Computed values

| Compound | Symmetry | Case | Theory | Remark | Result |
|---|---|---|---|---|---|
| NaBaSbS3 | P21/c | electrons | HSE06 with spin–orbit coupling | - | S at carrier concentration 1e+18 cm⁻³ and T = 900 K -671 μV K⁻¹; S at carrier concentration 1e+19 cm⁻³ and T = 900 K -473 μV K⁻¹; S at carrier concentration 1e+20 cm⁻³ and T = 900 K -276 μV K⁻¹; S at carrier concentration 1e+21 cm⁻³ and T = 900 K -94 μV K⁻¹ |
| Bi3O4F | R-3m | negative charge carriers (e⁻) | HSE06 with spin–orbit coupling | - | S at carrier concentration 1e+18 cm⁻³ and T = 900 K -764 μV K⁻¹; S at carrier concentration 1e+19 cm⁻³ and T = 900 K -566 μV K⁻¹; S at carrier concentration 1e+20 cm⁻³ and T = 900 K -368 μV K⁻¹; S at carrier concentration 1e+21 cm⁻³ and T = 900 K -174 μV K⁻¹ |
| bismuth indium selenide BiInSe3 | R3m | positive charge carriers (holes) | HSE06 with spin–orbit coupling | - | S at carrier concentration 1e+18 cm⁻³ and T = 900 K 256 μV K⁻¹; S at carrier concentration 1e+19 cm⁻³ and T = 900 K 378 μV K⁻¹; S at carrier concentration 1e+20 cm⁻³ and T = 900 K 216 μV K⁻¹; S at carrier concentration 1e+21 cm⁻³ and T = 900 K 115 μV K⁻¹ |
| cubic Na3Sb | - | negative charge carriers (e⁻) | HSE06 with spin–orbit coupling | - | S at carrier concentration 1e+18 cm⁻³ and T = 900 K -531 μV K⁻¹; S at carrier concentration 1e+19 cm⁻³ and T = 900 K -349 μV K⁻¹; S at carrier concentration 1e+20 cm⁻³ and T = 900 K -181 μV K⁻¹ |
| ZnZr(SO4)3 | R3c | positive charge carriers (holes) | HSE06 with spin–orbit coupling | The holes are so heavy that they may hop rather than move in bands, which the calculation assumes | S at carrier concentration 1e+18 cm⁻³ and T = 900 K 843 μV K⁻¹; S at carrier concentration 1e+19 cm⁻³ and T = 900 K 645 μV K⁻¹; S at carrier concentration 1e+20 cm⁻³ and T = 900 K 446 μV K⁻¹; S at carrier concentration 1e+21 cm⁻³ and T = 900 K 246 μV K⁻¹ |
| barium bismuth oxide Ba7Bi4O | C2/m | positive charge carriers (holes) | HSE06 with spin–orbit coupling | - | S at carrier concentration 1e+18 cm⁻³ and T = 900 K 136 μV K⁻¹; S at carrier concentration 1e+19 cm⁻³ and T = 900 K 503 μV K⁻¹; S at carrier concentration 1e+20 cm⁻³ and T = 900 K 315 μV K⁻¹; S at carrier concentration 1e+21 cm⁻³ and T = 900 K 112 μV K⁻¹ |
| HgCd2SeS2 | Cmc21 | positive charge carriers (holes) | HSE06 with spin–orbit coupling | - | S at carrier concentration 1e+18 cm⁻³ and T = 900 K 698 μV K⁻¹; S at carrier concentration 1e+19 cm⁻³ and T = 900 K 500 μV K⁻¹; S at carrier concentration 1e+20 cm⁻³ and T = 900 K 307 μV K⁻¹; S at carrier concentration 1e+21 cm⁻³ and T = 900 K 139 μV K⁻¹ |
| Mg2SnSiAs4 | I-4 | negative charge carriers (e⁻) | HSE06 with spin–orbit coupling | - | S at carrier concentration 1e+18 cm⁻³ and T = 900 K -612 μV K⁻¹; S at carrier concentration 1e+19 cm⁻³ and T = 900 K -420 μV K⁻¹; S at carrier concentration 1e+20 cm⁻³ and T = 900 K -254 μV K⁻¹; S at carrier concentration 1e+21 cm⁻³ and T = 900 K -125 μV K⁻¹ |
| In4P6N12S | Cm | holes | HSE06 with spin–orbit coupling | - | S at carrier concentration 1e+18 cm⁻³ and T = 900 K 724 μV K⁻¹; S at carrier concentration 1e+19 cm⁻³ and T = 900 K 528 μV K⁻¹; S at carrier concentration 1e+20 cm⁻³ and T = 900 K 330 μV K⁻¹; S at carrier concentration 1e+21 cm⁻³ and T = 900 K 127 μV K⁻¹ |
| silver arsenide AgAs2 | P21/c | negative charge carriers (e⁻) | HSE06 with spin–orbit coupling | - | S at carrier concentration 1e+18 cm⁻³ and T = 900 K -579 μV K⁻¹; S at carrier concentration 1e+19 cm⁻³ and T = 900 K -468 μV K⁻¹; S at carrier concentration 1e+20 cm⁻³ and T = 900 K -278 μV K⁻¹; S at carrier concentration 1e+21 cm⁻³ and T = 900 K -113 μV K⁻¹ |
| Na2LiAlF6 | P21/c | electrons | r2SCAN with spin–orbit coupling | - | S at carrier concentration 1e+18 cm⁻³ and T = 900 K -568 μV K⁻¹; S at carrier concentration 1e+19 cm⁻³ and T = 900 K -371 μV K⁻¹; S at carrier concentration 1e+20 cm⁻³ and T = 900 K -184 μV K⁻¹ |
| BaSrZrSnO6 | F-43m | positive charge carriers (holes) | r2SCAN with spin–orbit coupling | - | S at carrier concentration 1e+18 cm⁻³ and T = 900 K 840 μV K⁻¹; S at carrier concentration 1e+19 cm⁻³ and T = 900 K 641 μV K⁻¹; S at carrier concentration 1e+20 cm⁻³ and T = 900 K 443 μV K⁻¹; S at carrier concentration 1e+21 cm⁻³ and T = 900 K 245 μV K⁻¹ |